compound, theory, adatom–Ir bond length (shortest) at the lowest-barrier diffusion transition state [Å], "transition-state height above the clean surface's topmost atom, for the lowest-barrier hop [Å]", q_Bader at the saddle point of the easiest hop [e], Hirshfeld spin moment (absolute value) of the diffusing adatom at the top of the lowest hopping barrier [μ_B]
one Al adatom on strained Ir(111) (εxx = εyy = +1.5%), r2SCAN+rVV10, 2.37, 1.87, 1.37, 0.00